Computed values

N₃Tm₂Zr [P3̄m1, #164] / r2SCAN / volume 13.0 Å³ per atom
La₂Na₂Th₅ [P3̄m1, #164] / r²SCAN+rVV10 / volume 33.1 Å³ per atom